rhombohedral PbIn2CaBr6 (No. 146); SevenNet-0 (machine-learned potential) (remark: without LO-TO splitting); maximum zone-center phonon frequency (no LO-TO splitting) 160 1/cm
orthorhombic AlB2PAs2 (No. 44); DFT (LDA); average electron effective mass 0.35 mₑ
rhombohedral BiBa2SbO6; DFT-PBEsol; calculated energy band gap 1.85 eV
trigonal PbCs2F6 (No. 164), pressure: 3 GPa; PBE0; calculated energy band gap 6.75 eV
monoclinic RbCs5Cl2Br4 (No. 12); DFT (LDA); average electron effective mass 0.38 mₑ
monoclinic Ti2ZrMg3N6 (No. 12); DFT-PBEsol; B_0 203 GPa
Ni2GeO4 (Fd-3m), at 12 GPa; DFT-r2SCAN; average volume per atom 9.4 Å³/atom
BaZrO3 (I4/mcm); vdW-DF3-opt1; calculated energy band gap 3.23 eV; vs experimental value: BaZrO3 (cubic perovskite, Pm-3m): band gap 5.3 eV